Calculations on GeIr2Se2S (P21, monoclinic) with r2SCAN+rVV10 yield a volume of 17.1 Å³/atom.